First-principles data

orthorhombic Ca3BiTe (space group Cmce, No. 64), at 300 kelvin | r2SCAN+rVV10 | wavenumber below which modes carry 50% of the heat in a polycrystal with 100 nm grains: 36 cm^-1 | wavenumber below which modes carry 90% of the heat in a polycrystal with 100 nm grains: 116 cm^-1